At the DFT (PBEsol) level, L12 MgAg3 (space group Pm-3m) (+1.5% biaxial strain in the (001) plane) shows a lowest ω$_{opt}$(Γ) (< 0 if imaginary) of 100.6 1/cm.
According to DFT (PBEsol), alpha-titanium (space group P6$_3$/mmc, no. 194) has a lowest ω$_{opt}$(Γ) (< 0 if imaginary) of 126.5 1/cm.
At the EAM (force field) level, L10 FeNi (ε_[001] = +0.75%, uniaxial) shows a lowest ω$_{opt}$(Γ) (< 0 if imaginary) of 367.6 1/cm.
According to DFT (PBEsol), gallium (space group Cmce, no. 64) (ε_[010] = +1%, uniaxial) has a lowest ω$_{opt}$(Γ) (< 0 if imaginary) of 68.86 1/cm.